compound  space group  theory  result
La2Ga2Sn  Cmcm  DFT (r2SCAN)  nearest neighbours (Ga–Ga) 2.45 Å; nearest neighbours (Ga–Sn) 2.73 Å; nearest neighbours (La–Sn) 3.28 Å; nearest neighbours (La–Ga) 3.30 Å
CsPdRhF$_6$ (cesium palladium rhodium fluoride)  Imma  DFT (r2SCAN)  nearest neighbours (Rh–F) 1.97 Å; nearest neighbours (Pd–F) 2.14 Å; nearest neighbours (Cs–F) 3.08 Å
Tl$_2$PuS$_3$ (thallium plutonium sulfide)  P2$_1$/m  r2SCAN+rVV10  nearest neighbours (Pu–S) 2.60 Å; nearest neighbours (Tl–S) 3.01 Å
Mg$_{14}$MnZn intermetallic  Amm2  DFT (r2SCAN)  nearest neighbours (Mg–Mn) 2.98 Å; nearest neighbours (Mg–Zn) 2.98 Å; nearest neighbours (Mg–Mg) 3.03 Å